DFT results

zirconium nitride (Fm-3m), aluminum atoms randomly occupying zirconium lattice sites, Zr-site fraction 24%, overall site fraction 12.0/100
functional: LDA on PBEsol geometries
density of states at the Fermi level: 0.25 states/(eV atom)

Cu (Fm-3m), free-standing 3.04 nm thick (100) film, 17 atomic layers
functional: PBEsol on rescaled r²SCAN geometries
density of states at the Fermi level: 0.310 states/(eV atom)

platinum silicide (Pnma), freestanding (010) thin film (t = 0.72 nm), thickness of 4 atomic planes
functional: RPBE on rescaled r²SCAN geometries
density of states at the Fermi level: 0.430 states/(eV atom)

Ta (Im-3m), free-standing 1.24 nm diameter [111] nanowire, 19 atoms per repeat
functional: RPBE on rescaled r²SCAN geometries
remark: functionals differ widely on its moments
density of states at the Fermi level: 1.45 states/(eV atom)

NiAl (Pm-3m), free-standing 3.04 nm thick (110) film, 15 atomic layers, with 8.6 H atoms/nm² adsorbed in an ordered layer on the top face
functional: DFT-r2SCAN
density of states at the Fermi level (per atom of the conductor): 0.385 states/(eV atom)

ditantalum silicide (I4/mcm), silicon atoms randomly occupying tantalum lattice sites, Ta-site fraction 9%, overall site fraction 6.2/100
functional: DFT-PBEsol
density of states at the Fermi level: 0.55 states/(eV atom)

PtAl (P213), freestanding (100) thin film (t = 1.22 nm), 10 atomic layers thick, both Al/Pt surface layers 0.92 Å above the subsurface Al/Pt layer as cut
functional: DFT-r2SCAN
density of states at the Fermi level: 0.206 states/(eV atom)

amorphous NbSi2, melt-quenched
functional: LDA on PBEsol geometries
remark: a learned potential made the glass
density of states at the Fermi level: 0.46 states/(eV atom)
energy above the P6222 crystal: 0.392 eV/atom

trimolybdenum silicide (Pm-3n), vacancies created by randomly removing Mo atoms, Mo-site fraction 4%, overall site fraction 3.1/100
functional: r²SCAN on PBEsol geometries
density of states at the Fermi level: 0.47 states/(eV atom)

dimolybdenum nitride (I41/amd), unsupported nanowire of diameter 0.59 nm with its axis along [001], made, 18-atom Mo12N6 repeat unit
functional: PBEsol on rescaled r²SCAN geometries
density of states at the Fermi level (broadened, with the Fermi level inside its gap): 0.0763 states/(eV atom)

ruthenium (P63/mmc), O atoms dispersed at random in the lattice interstices, 6.2 defects per 100 lattice sites
functional: r²SCAN on PBEsol geometries
density of states at the Fermi level: 0.76 states/(eV atom)

WC (P-6m2), free-standing 1.06 nm diameter [0001] nanowire, 24 atoms per repeat, as W12C12
functional: DFT-r2SCAN
remark: magnetic here, unlike the bulk, perhaps spuriously; functionals differ widely on its moments
density of states at the Fermi level: 0.626 states/(eV atom)

rhodium (Fm-3m), freestanding (111) thin film (t = 1.76 nm), slab of 8 atomic layers, ordered H adlayer (8 atoms/nm²) on the top surface
functional: DFT-r2SCAN
remark: magnetic here, unlike the bulk, perhaps spuriously; functionals differ widely on its moments
density of states at the Fermi level (per atom of the conductor): 1.38 states/(eV atom)

cobalt aluminide (Pm-3m), freestanding (110) thin film (t = 1.2 nm), slab of 6 atomic layers, ordered Cl adlayer (8.9 atoms/nm²) on the top surface
functional: r²SCAN on rescaled PBEsol geometries
density of states at the Fermi level (per atom of the conductor): 0.440 states/(eV atom)

IrAl (Pm-3m), free-standing 1.82 nm thick (111) film, 21 atomic layers, both faces Al-terminated
functional: PBEsol + non-self-consistent spin-orbit coupling on rescaled r²SCAN geometries
density of states at the Fermi level: 0.234 states/(eV atom)

iridium (Fm-3m), unsupported nanowire of diameter 1 nm with its axis along [100], made, 21-atom repeat unit
functional: PBEsol on rescaled r²SCAN geometries
density of states at the Fermi level: 0.827 states/(eV atom)

cobalt monosilicide (P213), phosphorus atoms randomly occupying silicon lattice sites, Si-site fraction 6%, overall site fraction 3.1/100
functional: DFT-PBEsol
density of states at the Fermi level: 0.17 states/(eV atom)

titanium (P63/mmc), B atoms dispersed at random in the lattice interstices, 3.1 defects per 100 lattice sites
functional: LDA on PBEsol geometries
density of states at the Fermi level: 0.95 states/(eV atom)

nickel disilicide (Fm-3m), unsupported nanowire of diameter 1.05 nm with its axis along [100], made, 36-atom Ni12Si24 repeat unit
functional: RPBE on rescaled r²SCAN geometries
density of states at the Fermi level: 0.292 states/(eV atom)

ruthenium aluminide (Pm-3m), freestanding (110) thin film (t = 2.95 nm), slab of 14 atomic layers, ordered O adlayer (7.9 atoms/nm²) on the top surface
functional: DFT-r2SCAN
remark: magnetic here, unlike the bulk, perhaps spuriously; functionals differ widely on its moments
density of states at the Fermi level (per atom of the conductor): 0.756 states/(eV atom)

tungsten (Im-3m), unsupported nanowire of diameter 0.86 nm with its axis along [111], made, 10-atom repeat unit
functional: DFT-r2SCAN
density of states at the Fermi level: 1.03 states/(eV atom)

silver (Fm-3m), unsupported nanowire of diameter 0.55 nm with its axis along [110], made, 4-atom repeat unit
functional: PBEsol on rescaled r²SCAN geometries
density of states at the Fermi level: 0.260 states/(eV atom)

NiSi (Pnma), randomly placed B atoms on Si sites, 6.2 per 100 lattice sites, or 12% of the Si sites
functional: LDA on PBEsol geometries
remark: a cell changed shape, which a film might not allow
density of states at the Fermi level: 0.26 states/(eV atom)

tantalum carbide (Fm-3m), hydrogen atoms randomly occupying carbon lattice sites, C-site fraction 24%, overall site fraction 12.0/100
functional: DFT-PBEsol
density of states at the Fermi level: 0.27 states/(eV atom)

scandium trialuminide (Pm-3m), freestanding (110) thin film (t = 0.72 nm), 5 atomic planes, Al termination on each side, ordered N adsorption on the top surface at 4.2 atoms nm⁻²
functional: RPBE on rescaled r²SCAN geometries
density of states at the Fermi level (per atom of the conductor): 0.651 states/(eV atom)

titanium trialuminide (I4/mmm), aluminum atoms randomly occupying titanium lattice sites, DO22 structure, 6.2 defects/100 lattice sites = 25% of Ti positions
functional: DFT-PBEsol
density of states at the Fermi level: 0.43 states/(eV atom)

molybdenum disilicide (I4/mmm), unsupported nanowire of diameter 0.58 nm with its axis along [110], made, 9-atom Mo3Si6 repeat unit
functional: PBEsol on rescaled r²SCAN geometries
remark: partly reconstructed from the ideal cut
density of states at the Fermi level (broadened, with the Fermi level inside its gap): 0.0273 states/(eV atom)

CuAl (C2/m), vacancies created by randomly removing Cu atoms, Cu-site fraction 24%, overall site fraction 12.0/100
functional: r²SCAN on PBEsol geometries
density of states at the Fermi level: 0.26 states/(eV atom)

CuAl2 (I4/mcm), randomly placed interstitial N atoms, 11.9 per 100 lattice sites
functional: r²SCAN on PBEsol geometries
remark: a cell changed shape, which a film might not allow
density of states at the Fermi level: 0.26 states/(eV atom)

niobium arsenide (I41md), freestanding (001) thin film (t = 0.59 nm), 4-atomic-layer slab, asymmetric termination, ordered H adsorption on the Nb-terminated top side at a coverage of 8.3 × 10¹⁴ atoms/cm²
functional: RPBE on rescaled r²SCAN geometries
remark: functionals differ widely on its moments
density of states at the Fermi level (per atom of the conductor): 0.645 states/(eV atom)

CoSi2 (Fm-3m), free-standing 0.61 nm thick (111) film, 6 atomic layers, both faces Si-terminated and cut 0.77 Å above the next Co layer, with 8.2 O atoms/nm² adsorbed in an ordered layer on the top face
functional: RPBE on rescaled r²SCAN geometries
density of states at the Fermi level (per atom of the conductor): 0.634 states/(eV atom)

molybdenum (Im-3m), freestanding (111) thin film (t = 3 nm), thickness of 33 atomic planes
functional: PBEsol + non-self-consistent spin-orbit coupling on rescaled r²SCAN geometries
density of states at the Fermi level: 0.691 states/(eV atom)